DFT results

Q: What does RPBE give for V₂Co₃Cu₃ in C2/m (-4.5% uniaxial strain along [001])?
A: The density of states within about 0.2 eV of the Fermi energy is 0.633 states/eV per atom.

Task: estimate the LDA result for WMoN2 in Pmm2 (+0.75% uniaxial strain along [010]).
Answer: density of states within about 0.2 eV of the Fermi energy 0.521 states/eV per atom and average band velocity magnitude at EF 5.276 10⁵ m/s

Task: estimate the GFN1-xTB (tight binding) result for TaSi₃C₂Ge₂ in P3m1.
Answer: density of states within about 0.2 eV of the Fermi energy 0.385 states/eV per atom

Q: What does PW91 give for TaNbN₂ in Pmma (+1% uniaxial strain along [010])?
A: The density of states within about 0.2 eV of the Fermi energy is 0.184 states/eV per atom.

Q: What does LDA give for ZrTe2 in P-3m1?
A: The density of states within about 0.2 eV of the Fermi energy is 0.343 states/eV per atom and the average band velocity magnitude at EF is 5.320 10⁵ m/s.

Task: estimate the LDA result for Ru₂Rh in C2/c (-1.2% uniaxial strain along [001]).
Answer: density of states within about 0.2 eV of the Fermi energy 0.830 states/eV per atom, elastic strain energy 2.948 meV per atom and tension-positive uniaxial stress -5.520 GPa

Q: What does RPBE give for SiTa in I-4m2?
A: The density of states within about 0.2 eV of the Fermi energy is 0.504 states/eV per atom and the average band velocity magnitude at EF is 6.390 10⁵ m/s.

Task: estimate the PBEsol result for a two-dimensional (2D) nanosheet of CoCrS₂Cl₂ (remark: doubtful).
Answer: density of states within about 0.2 eV of the Fermi energy 0.204 states/eV per atom and near-EF spin polarization 34.84 %

Q: What does PW91 give for PtCu₂Al in R-3m?
A: The density of states within about 0.2 eV of the Fermi energy is 0.288 states/eV per atom.

Q: What does PBEsol give for Al2Cu in I4/mcm (at 9 GPa)?
A: The density of states within about 0.2 eV of the Fermi energy is 0.317 states/eV per atom.

Q: What does PBE give for NiFe in I4₁/amd?
A: The density of states within about 0.2 eV of the Fermi energy is 1.033 states/eV per atom, the average band velocity magnitude at EF is 2.607 10⁵ m/s, the near-EF spin polarization is -70.04 %, the maximum site-projected spin moment is 2.657 μ_B, the free-carrier plasma energy averaged over all directions is 5.880 eV and the intraband plasma energy for polarisation parallel to the basal plane is 5.791 eV.
In experiments on Fe0.5Ni0.5 (alloy, Fm-3m), the ordered moment is 2.6 μB (for Fe, neutron diffraction and magnetometry).

Task: estimate the PW91 result for TaMo in Cmmm (+0.75% biaxial strain in the (100) plane).
Answer: density of states within about 0.2 eV of the Fermi energy 0.727 states/eV per atom and average band velocity magnitude at EF 6.505 10⁵ m/s

Task: estimate the TPSS result for Ag₂Nb₂O₃Se₃ in R3 (at 16 GPa) (remark: doubtful).
Answer: density of states within about 0.2 eV of the Fermi energy 0.269 states/eV per atom

Q: What does LDA give for Hf₂MoN₃ in P-3m1?
A: The density of states within about 0.2 eV of the Fermi energy is 0.441 states/eV per atom.

Q: What does optB88-vdW give for MnFePd₃Co₃ in Amm2?
A: The density of states within about 0.2 eV of the Fermi energy is 0.960 states/eV per atom, the near-EF spin polarization is -59.42 % and the maximum site-projected spin moment is 3.348 μ_B.

Q: What does PBEsol give for antiperovskite La₃AlC (+1.2% shear strain between [110] and [001])?
A: The density of states within about 0.2 eV of the Fermi energy is 0.792 states/eV per atom, the elastic strain energy is 0.402 meV per atom and the σ_shear is 0.405 GPa.

Q: What does r²SCAN give for CaIn2 in P63/mmc (+2.4% biaxial strain in the (0001) plane, other dimensions held)?
A: The density of states within about 0.2 eV of the Fermi energy is 0.149 states/eV per atom and the direction-averaged in-plane stress σip (positive for tension) is 2.715 GPa.

Q: What does r2SCAN+rVV10 give for ThCr2B6 in Immm (-3% uniaxial strain along [001])?
A: The density of states within about 0.2 eV of the Fermi energy is 0.323 states/eV per atom.

Q: What does MS2 give for tantalum nitride in P6₃mc?
A: The density of states within about 0.2 eV of the Fermi energy is 0.171 states/eV per atom.

Task: estimate the PBE result for WCrO6 in P4/mmm.
Answer: density of states within about 0.2 eV of the Fermi energy 0.393 states/eV per atom, near-EF spin polarization -31.31 % and maximum site-projected spin moment 0.169 μ_B

Q: What does LDA give for TiTaCu₆ in Pmm2?
A: The density of states within about 0.2 eV of the Fermi energy is 0.492 states/eV per atom.

Task: estimate the PBE result for palladium.
Answer: density of states within about 0.2 eV of the Fermi energy 2.249 states/eV per atom, average band velocity magnitude at EF 2.744 10⁵ m/s, G_Hill 43.29 GPa, E_Hill 119.6 GPa, C11 200.7 GPa and C12 152.1 GPa
As measured, it has a shear modulus of 43.6 GPa (fcc), a Young's modulus of 117 GPa (fcc), a C11 of 224 GPa (fcc) and a C12 of 176 GPa (cubic, single crystal, 298 K, adiabatic).

Q: What does r²SCAN give for HfWN in Cmmm?
A: The density of states within about 0.2 eV of the Fermi energy is 0.628 states/eV per atom.

Task: estimate the PBEsol result for Li₂BC₂ in I4/mmm.
Answer: density of states within about 0.2 eV of the Fermi energy 0.264 states/eV per atom

Q: What does RPBE give for CaN2 in I4/mmm?
A: The density of states within about 0.2 eV of the Fermi energy is 0.489 states/eV per atom and the average band velocity magnitude at EF is 5.036 10⁵ m/s.

Q: What does r2SCAN+rVV10 give for HfZrTiN₃ in P3m1 (+1.5% biaxial strain in the (0001) plane)?
A: The density of states within about 0.2 eV of the Fermi energy is 0.342 states/eV per atom.

Task: estimate the PBEsol result for a two-dimensional (2D) nanosheet of NbSSe (+3% biaxial strain in its plane).
Answer: density of states within about 0.2 eV of the Fermi energy 0.966 states/eV per atom, elastic strain energy 22.64 meV per atom and mean in-plane stress (σxx + σyy)/2 (negative in compression) 3.672 N/m

Q: What does PBE give for antiperovskite Mn₃AlN?
A: The density of states within about 0.2 eV of the Fermi energy is 0.631 states/eV per atom, the near-EF spin polarization is -25.25 % and the maximum site-projected spin moment is 1.008 μ_B.

Q: What does rev-vdW-DF2 give for HfNbTe₄ in P2/m (on the lattice of HfVTe4)?
A: The density of states within about 0.2 eV of the Fermi energy is 0.594 states/eV per atom.

Task: estimate the r2SCAN+rVV10 result for VNbCB in R3m (+2% uniaxial strain along [0001]).
Answer: density of states within about 0.2 eV of the Fermi energy 0.464 states/eV per atom, average band velocity magnitude at EF 3.888 10⁵ m/s, elastic strain energy 4.793 meV per atom and tension-positive uniaxial stress 7.482 GPa

Task: estimate the PBE result for InGa₂BP₄ in P3m1 (remark: doubtful).
Answer: density of states within about 0.2 eV of the Fermi energy 0.032 states/eV per atom

Q: What does LAK give for CrFeHgZn in P4mm (at 8 GPa) (remark: not the ground state)?
A: The density of states within about 0.2 eV of the Fermi energy is 0.422 states/eV per atom, the average band velocity magnitude at EF is 4.289 10⁵ m/s, the near-EF spin polarization is -14.93 % and the maximum site-projected spin moment is 3.357 μ_B.